bare monoclinic ZrO2(-111), surface Zr atom (bonded to 6 O, and to F of the adsorbate; 1.3 Å below the adsorbate-free surface's top heavy atom) beside reacted HF (split into F (on Zr) and H (on O)), coverage 0.75 per nm² by r²SCAN+rVV10 (remark: other products may be lower) → shortest Zr–O bond length 2.05 Å, distance from Zr to its farthest bonded O neighbor 2.26 Å, interatomic distance of the Zr-F bond (substrate to adsorbate) 2.05 Å